At the PBEsol level, In$_{3}$B$_{2}$PAs$_{4}$ [Imm2] shows a formation enthalpy of 0.15 eV/atom.
According to HSE12s, the (010) surface of Ca$_{2}$PF [Pmmn] (4.2-Å-thick slab) has a calculated energy band gap of 0.85 eV.
According to LDA, Au$_{5}$Lu$_{3}$ [P$\bar{6}$2m] (remark: doubtful: it includes the strain energy of another functional's geometry) has a formation enthalpy of -0.83 eV/atom.
According to PBEsol, the neutral I self-interstitial in SrHOI [P6$_{3}$mc] (relative to the pure elements, supercell of 32 atoms) has a formation energy E$_{f}$ of 2.02 eV.
At the r²SCAN+rVV10 level, CuPtScMg [F$\bar{4}$3m] shows an average DOS within approximately ±0.4 eV of the Fermi level of 0.530 states/eV per atom.
According to Hartree-Fock, CuSr$_{2}$P$_{2}$O$_{8}$ [C2/m] (remark: not the ground state) has a maximum atom-resolved spin moment of 0.942 Bohr magnetons.
At the HSE06 level, a thin (110)-oriented layer of cerium dicarbide (about 10 Å thick, with calcium in place of the outermost cerium) shows an average DOS within approximately ±0.2 eV of the Fermi level of 0.092 states/eV per atom, a spin polarization near the Fermi level of -1.65 % and a maximum atom-resolved spin moment of 0.885 Bohr magnetons.
According to HSE12s, a thin (100)-oriented layer of CdBa$_{2}$B$_{2}$O$_{6}$ (about 8 Å thick, with calcium in place of the outermost barium) has an IP of 6.55 eV.
At the HSE06 level, Sb substituting for P (next to 1 Al and 3 Ga) in Ga3AlP4 [I212121] (1 in 16) shows a calculated widest gap in the density of states around E$_{F}$ of 1.995 eV and a calculated HOMO-LUMO energy gap ΔE$_{HL}$ of 1.995 eV.
According to WC, an Au-for-Cd substitution in Cd$_{3}$Ni [Pm$\bar{3}$m] (dopant: Au, 16.7%) has an average DOS within approximately ±0.4 eV of the Fermi level of 0.474 states/eV per atom.
At the WC level, the (010) surface of Al$_{2}$GaAsSb$_{2}$ [Cm] (4.2-Å-thick slab) shows a conduction band minimum below the vacuum level of 3.73 eV.
At the r2SCAN level, a Li-for-Mg substitution in magnesium sulfate [Pmn2$_{1}$] (sublattice concentration 1/4) shows an a-axis lattice constant of 5.934 angstrom, a b-axis length of 4.688 angstrom, a lattice parameter c of 4.655 angstrom, a mean distance between the dopant and its 6 nearest neighbours of 2.173 angstrom and a volume change per atom of 0.841 %.
According to r2SCAN, the (11-20) surface of CoPdNi4 [P3m1] (5.1 Å film) has a vacuum work function of 4.42 eV.
According to HSE06, Li4CuCl5 [R3m] has a calculated widest gap in the density of states around E$_{F}$ of 3.716 eV and a calculated HOMO-LUMO energy gap ΔE$_{HL}$ of 3.716 eV.
At the SG4 level, a Pb-for-In substitution (12-fold site) in In$_{5}$ZnCa [P4/mmm] (sublattice concentration 1/20) (remark: doubtful: it includes the strain energy of another functional's geometry) shows a substitution energy of 0.01 eV.
At the PBEsol level, the (11$\bar{2}$0) surface of HfTiCrN$_{3}$ [P3m1] (7.7-Å-thick slab) (remark: not the ground state) shows a vacuum work function of 3.49 eV.
At the r2SCAN level, a neutral Cu vacancy (site 1 of 3) in Cu$_{3}$Ni [C2/m] (in the nickel-rich limit, using a cell of 32 atoms) shows a formation energy E$_{f}$ of 1.49 eV.
At the HSE06 level, the (110) surface of Ag4Cu [P4/mmm] (8.0 Å film) (remark: doubtful: it includes the strain energy of another functional's geometry) shows a surface energy per unit area of 0.90 J m⁻².
According to LAK, a Ru-for-Y substitution (site 1 of 2) in cubic yttrium oxide [Ia$\bar{3}$] (sublattice concentration 1/16) has a calculated HOMO-LUMO energy gap ΔE$_{HL}$ of 0.000 eV.
According to r2SCAN, the (11$\bar{2}$0) surface of GaRhLa [P6$_{3}$/mmc] (8.7-Å-thick slab) (remark: doubtful: the cells may differ in a second way, such as a distortion that only some of them made, so their differences needn't come from the stated change) has a vacuum work function of 3.69 eV.
At the TASK level, the (110) surface of chalcopyrite BeGeAs$_{2}$ (3.8-Å-thick slab) shows a conduction band minimum below the vacuum level of 4.10 eV.
According to HSE06, the (110) surface of HgCu$_{2}$SiS$_{2}$Se$_{2}$ [Fmm2] (8.3-Å-thick slab) has a calculated lowest direct bandgap of 0.676 eV.
At the HSE06 level, a Nb-for-Hf substitution in Pd$_{4}$Hf$_{3}$ [R$\bar{3}$] (sublattice concentration 1/12) shows an average DOS within approximately ±0.4 eV of the Fermi level of 0.458 states/eV per atom.
At the r²SCAN+D4 level, GaIn$_{2}$Bi$_{2}$SbSe$_{9}$ [Cm] (remark: doubtful: it includes the strain energy of another functional's geometry) shows an excess enthalpy over a mechanical mixture of C2/m Bi$_{2}$In$_{2}$Sb$_{2}$Se$_{9}$ and C2/m Bi$_{2}$In$_{2}$Ga$_{2}$Se$_{9}$ of -0.036 meV per atom.